DFT results

With HISS, we obtain for the point defect N_{i} in baddeleyite-type hafnium oxide (total spin moment of 0 μB in the -1 charge state and 1 μB in the -2 charge state) (remark: a lower electronic state was found; one charge is never the lowest (negative U); the carrier changes its orbital on the way; one vibration describes it poorly; the host also self-traps holes; from an extrapolated curve; such barriers missed their lab check, and real ones can be far lower) a ΔE_b for h⁺ capture (Marcus), initial charge state -2 of 0.12 eV.